Computed values

formula & symmetry & system & theory & remark & theoretical band gap [eV] & observed \\
\hline
MgSiO3 & P21/c & +2% biaxial strain in the (100) plane & hybrid DFT (HSE06) & doubtful: the cell isn't fully relaxed & 6.6 & unstrained MgSiO3 (enstatite, Pbca): band gap 8.8 eV (300 K, normal-incidence specular reflectance) \\